Within PBE0-D3(BJ)//ωB97X-D3(BJ), the gas-phase dissociation Zr(CH2tBu)Cl3 → Zr(CH2tBu)Cl2 + Cl (remark: not checked against measurements) is found to have a bond dissociation energy (BDE) at 0 K of 5.08 eV.
Within LC-ωPBE-D3(BJ)/SMD//B3LYP-D4, the Ge(OH)3-H + HO2⁻ reaction (Ge–H oxidation in water) (explicit solvation by 3 extra waters, 1 molar etchant, oxidation in more than one elementary step) (remark: this method missed its lab check; the change with temperature is unreliable; ωB97M-V's barriers for Ge and SiGe are far above those from measured etch rates) is found to have a log10 of the Eyring rate constant per bond (s⁻¹) at 80 °C and 1 M etchant of -6.6.